First-principles data

[DFT-LDA] In6LaLi (No. 123), +3% uniaxial strain along [110], other dimensions held: mean density of states in a window of roughly ±0.2 eV centred on EF = 0.503 states/eV per atom
[revPBE] elemental silver: mean density of states in a window of roughly ±0.2 eV centred on EF = 0.261 states/eV per atom, mean Fermi velocity ⟨vF⟩ = 14.28 10⁵ m/s, orientationally averaged unscreened plasma frequency = 9.236 eV, directionally averaged resistivity–mean free path product = 8.361 10⁻¹⁶ Ω m²; vs lab value: plasma energy 9.17 eV (Drude fit to measured dielectric function)
[r2SCAN+SOC] InScTe3 (No. 156) (remark: doubtful: it includes the strain energy of another functional's geometry): heat of formation = -0.74 eV/atom
[GW (G0W0 from PBE)] AlBN2 (No. 160): calculated Eg (direct) = 5.504 eV